First-principles data

| formula | system | theory | result |
|---|---|---|---|
| aqueous [TiO(SO4)(H2O)4] | octahedral, singlet, ligand bound by 1 sulfuryl O; ligand, in any protonation state: sulfate | B3LYP-D4/C-PCM with 12 explicit outer waters | mean bond length from Ti to the ligand's sulfuryl O 1.989 Å; mean distance from titanium to its oxo oxygen atoms 1.637 Å; average Ti–O distance to the coordinated water molecules 2.206 Å; number of hydrogen bonds donated to outer-sphere water molecules 5; number of HOH···solute hydrogen bonds from the outer waters 6 |
| aqueous [Ti(SO4)2(H2O)4] | pentagonal bipyramidal, singlet, ligand bound by 3 sulfuryl O; ligand, in any protonation state: sulfate | B3LYP-D4/C-PCM with 12 explicit outer waters | mean bond length from Ti to the ligand's sulfuryl O 1.998 Å; average Ti–O distance to the coordinated water molecules 2.060 Å; number of hydrogen bonds donated to outer-sphere water molecules 6; number of HOH···solute hydrogen bonds from the outer waters 5 |